DFT results

Ba4H4At3Br (I4mm)
functional: PBEsol
incompressibility: 25 GPa

hexagonal Ag3In2Ge (P6/mmm)
functional: HSE06
incompressibility: 64 GPa

Au2CdSiTe4 (I-42m)
functional: PET-OMAD-S (machine-learned potential)
incompressibility: 55 GPa

rhombohedral Ti2SnN (R3m)
functional: PET-OMat-S (machine-learned potential)
incompressibility: 144 GPa

tetragonal HgAg2SiS4 (I-42m)
functional: PET-OMAD-S (machine-learned potential)
incompressibility: 65 GPa

monoclinic Cu2CdSnS2Se2 (C2)
functional: PET-OMat-S (machine-learned potential)
incompressibility: 57 GPa

Ge4Se3S (Cm)
functional: PBEsol
incompressibility: 19 GPa

orthorhombic Fe3CoB2 (Fmm2)
functional: PBEsol
incompressibility: 274 GPa

tetragonal OsSi2 (P4/mmm)
functional: SevenNet-l3i5 (machine-learned potential)
incompressibility: 166 GPa

tetragonal Sr2Mo4Si3GeC2 (I4mm)
functional: MACE-MPA-0 (machine-learned potential)
incompressibility: 134 GPa

Ga4PAs2Sb (Amm2)
functional: GFN1-xTB (tight binding)
incompressibility: 59 GPa

rhombohedral Ba3Bi2 (R-3)
functional: PET-OMat-S (machine-learned potential)
incompressibility: 22 GPa

AlB2-type YB2
functional: r2SCAN
incompressibility: 167 GPa

orthorhombic LiAgSe (Cmme)
functional: MACE-MPA-0 (machine-learned potential)
incompressibility: 32 GPa

cubic Cs3SeO4F (P-43m)
functional: PBEsol+D4
incompressibility: 27 GPa

orthorhombic TiTaAl2 (Cmmm)
functional: PBEsol
incompressibility: 144 GPa